Computed values

With PBEsol, we obtain for a neutral platinum-on-copper antisite (PtCu) in Nb₅Pt₄Cu [P4/mmm, #123] (supercell of 40 atoms) a density of states within about 0.4 eV of the Fermi level of 0.707 states/eV per atom.

Calculations on aluminum replacing zinc (AlZn) (next to 2 Ni and 7 Zn) in NiZn₆ [Cmcm, #63] (1 out of 24) with LDA yield a density of states within about 0.4 eV of the Fermi level of 0.267 states/eV per atom.